formula, symmetry, case, functional, remark, result
TaPd₉In₂, P4/mmm, "neutral indium vacancy (VIn), In-rich conditions", r²SCAN, -, unrelaxed formation energy E_f 3.45 eV; net moment change 0.0 Bohr magnetons
Ag2HgGeS4, I-42m, "(112) surface, ending in 3 S over Ag2HgGe, from the bulk band edges", r²SCAN, -, conduction band minimum below the vacuum level 5.47 eV
V₂Fe₃Ge₂, R3m, "(10-11) surface plane, V termination above Fe, Ge, Fe, V and Fe, from the bulk band edges", HSE06, -, IP 4.18 eV
ordered TiGe₀.₂₅Si₁.₇₅, P-1, dilute As impurity, r²SCAN, it replaces Ge; with a chemical potential of 0.0 eV for the replaced atom, dissolution energy from the elemental solute 0.19 eV
Hf₁₃S₂₄, P-1, "(1 1 0) surface plane, 12 S termination above 12 Hf", r²SCAN, -, work function 5.08 eV
Hf7ZrO16, P1, interstitial H, r²SCAN with HSE06 band edges, -, (-1/+1) transition level above the valence band 3.87 eV; (-1/+1) transition level below the conduction band 2.03 eV
ordered W₀.₅Mo₀.₅F₃, R-3, "(0001) surface plane, half a layer of Mo termination above 3 F, from the bulk band edges", HSE06, -, IP 6.06 eV
CsSbF₄, Pbam, "(0 1 0) surface plane, 2 F termination above half a layer of Sb and 2 F, from the bulk band edges", HSE06, -, IP 7.75 eV
WFeB, I4/mcm, random alloy, r²SCAN, "The cell didn't keep the structure that is given, since the atoms of one kind of site moved 0.18 Å together, so its values are those of a distorted form", mixing energy 116.3 meV atom⁻¹; enthalpic interaction parameter 0.698 eV per shared site; net spin magnetic moment per atom 0.78 μB per atom; density ρ 12.68 g/cm³; excess volume over the linear Vegard interpolation between end members 2.9 %
Li2CdSnS4, Pmn21, "F on S's site, site 2a at 0 0.34 0.11, in the growth that favours it most", r²SCAN with HSE06 band edges, further charges may be stable, formation energy ΔEf with the Fermi level at the center of the bandgap 1.35 eV
Nb₂CrB₂, P4/mbm, "(1 0 0) surface plane, half a layer of Cr termination above B", r²SCAN, -, outward relaxation of surface Cr atoms relative to the slab center 0.20 Å
zinc-blende InP, F-43m, beryllium–carbon defect pair (BeIn–CP), r²SCAN, Be_In–C_P(+3) has rearranged away from the named sites, (-1/+3) transition level above the valence band -0.04 eV
Mn₀.₅Sc₀.₅Se, Fm-3m, random solid solution, r²SCAN, -, mean abs. μ_spin in Mn spheres 4.29 Bohr magnetons; mean abs. μ_spin in Sc spheres 0.10 Bohr magnetons
AgMnO4, P21/c, "N on O's site, site 4e at 0.42 0.62 0.84, in equilibrium with the phases into which the crystal would decompose", r²SCAN with HSE06 band edges, further charges may be stable, defect formation energy at the valence band maximum (q = +2) 3.12 eV; defect formation energy at the valence band maximum (q = +1) 3.66 eV; defect formation energy at the valence band maximum (q = 0) 4.68 eV; defect formation energy at the valence band maximum (q = -1) 5.61 eV
In₂SnTe, I-42d, "(1 0 1) surface plane, half a layer of In termination above Sn, from the bulk band edges", r²SCAN+rVV10, -, conduction band minimum below the vacuum level 4.30 eV
chalcopyrite CdSiAs₂, -, "phosphorus replacing silicon (PSi), under the most favorable growth conditions for the defect", r²SCAN with HSE06 band edges, further charges may be stable, defect formation energy at the valence band maximum (q = +1) 0.28 eV; defect formation energy at the valence band maximum (q = 0) 1.52 eV; defect formation energy at the valence band maximum (q = -1) 2.64 eV; defect formation energy at the valence band maximum (q = -2) 4.56 eV; defect formation energy at the valence band maximum (q = -3) 6.48 eV
RuSbS, P21/c, self-trapped hole, r²SCAN, no self-trapped carrier was found, self-trapping energy EST 0.00 eV
Ge₃(PO₄)F₃, R3, "(10-10) surface plane, Ge (out of Ge₂O) termination above F (out of GeF), O, half a layer of F and PO, from the bulk band edges", r²SCAN, -, IP 7.51 eV
Bi₅Ru₂O₁₂, C2/m, -, r²SCAN, -, total magnetic moment per atom 0.00 μB per atom
Ti4C3O, R-3m, -, r²SCAN, -, volume per atom 10.1 Å³ per atom
Ge₂VI₆, C2/m, -, r²SCAN+U+rVV10, -, formation energy per atom -0.46 eV per atom
B1 MgO, -, manganese replacing magnesium (MnMg), r²SCAN with HSE06 band edges, -, (+1/+2) double donor level above the valence band 2.14 eV; (+1/+2) double donor level below the conduction band 4.40 eV; (0/+1) donor level above the valence band 2.96 eV; (0/+1) donor level below the conduction band 3.58 eV
Ni3Te2Se4, C2/m, "(001) surface, ending in Ni over Se", r²SCAN, -, work function 5.10 eV
Zr₃O, R32, "neutral zirconium vacancy (VZr), under zirconium-rich conditions, 9d position at fractional coordinates 0.34, 0, 0", r²SCAN, -, unrelaxed formation energy E_f 3.25 eV; net moment change 0.0 Bohr magnetons